Simulation summary

Ge(100)-(2×1):H (one H on each dimer atom) with 0.8 H per nm² replaced by Cl, removal of one surface atom as GeCl(g), lateral cell area of 1.28 nm² by r2SCAN+rVV10 (remark: not checked against measurements; an upper bound) → removal energy (at the easiest site found, with any ligands taken from the surface) 5.12 eV
4H-SiC(0001)–H (one H per topmost Si) after I substitution at 3.1 sites per nm², removal of one surface atom as SiI(g), lateral cell area of 0.98 nm² by r2SCAN+rVV10 (remark: not checked against measurements; an upper bound; on the hexagonally stacked one of this polytype's two terraces) → removal energy (at the easiest site found, with any ligands taken from the surface) 9.34 eV